DFT results

According to HSE06 hybrid DFT, TlBeBr3 (C2/m) has a calculated band gap of 4.42 eV.